Simulation summary

According to DFT-PBEsol, CdAl4As4Te [R3m] has a volume of 24.7 Å³ per atom. At the MS2 level, Hf5Hg [P4/mmm] shows a formation energy of -0.07 eV per atom. According to HSE06+D3(BJ), Te3SeO8 [Ama2] (remark: doubtful) has an electron effective mass of 1.23 electron masses. At the DFT-r2SCAN level, K2ZrClI3Br2 [Cm] (remark: doubtful: the cell's symmetry or starting geometry may have kept it from a lower structure) shows a computed band gap of 2.24 eV. At the DFT-r2SCAN level, Ba3HfSnPbO9 [P3m1] (on the lattice of Ba3HfTiSnO9) shows a lowest optical phonon at the zone centre (negative if imaginary) of 84.01 cm⁻¹, a mean electronic relative permittivity of 4.450, a long-wavelength refractive index (mean over directions) of 2.110 and a birefringence (extraordinary less ordinary index) of -0.005. According to PBEsol on HSE06 bands + spin-orbit coupling, AlGeP [P3m1] has an electron mobility at 300 K (mean over directions) of 326.3 cm²/(V s), an electron mobility at 300 K (in the basal plane) of 299.9 cm²/(V s), an electron mobility at 300 K (along c) of 379.1 cm²/(V s), a hole mobility at 300 K (mean over directions) of 499.8 cm²/(V s), a hole mobility at 300 K (in the basal plane) of 736.1 cm²/(V s) and a hole mobility at 300 K (along c) of 27.06 cm²/(V s). At the PET-MAD-S 1.6 (machine-learned potential) level, Ti3Pd2 intermetallic [I4/mmm] shows an elastic constant C44 of 80.38 GPa, a Poisson's ratio (Hill average) of 0.327, a longitudinal speed of sound in a polycrystal of 5.107 km/s, a transverse speed of sound in a polycrystal of 2.592 km/s and an elastic Debye temperature of 343.0 K. According to DFT-PBEsol, cesium aluminum selenide (CsAlSe3) [Cc] (-0.8% biaxial strain in the (001) plane) has a computed band gap of 1.69 eV. According to DFT (LDA), Ba2AgCu [R3m] (remark: doubtful: it includes the strain energy of another functional's geometry) has a formation energy of -0.08 eV per atom. At the r²SCAN+rVV10 level, fluorite-type cobalt disilicide [Fm-3m] (+1% biaxial strain in the (110) plane) shows a computed band gap of 0.00 eV. According to DFT-r2SCAN, lithium copper bismuth sulfide (Li2CuBiS4) [I-42m] (remark: doubtful: the gap is so narrow that the bands may be crossed or inverted) has a computed band gap of 0.03 eV. According to DFT-PBEsol, scandium indium gallium oxide (ScIn2GaO6) [P-6m2] has an electron effective mass of 0.24 electron masses. According to DFT-PBEsol, La2SiO5 [I41/amd] has a volume of 16.9 Å³ per atom. Measurements on Fe (Im-3m) at ambient pressure find a band gap of 0 eV (a metal, no gap). At the PBEsol+DMFT level, elemental iron [Fm-3m] (at 5 GPa) shows a computed band gap of 0.00 eV. According to MACE-MPA-0 (machine-learned potential), HfZrHg2 [P4mm] (remark: doubtful: the cell is unstable against strain in DFT) has an elastic constant C11 of 95.83 GPa, an elastic constant C12 of 103.0 GPa, an elastic constant C13 of 74.17 GPa, an elastic constant C33 of 105.8 GPa and an elastic constant C44 of 36.30 GPa. According to DFT-HSE06, vanadium thallium fluoride (VTlF3) [Pm-3m] has a density of 6.930 g/cm³, a mean distance to the nearest neighbour of 2.282 Å, a lattice constant a of 4.214 Å and a mean distance from the Tl site to its 12 nearest neighbours of 2.980 Å.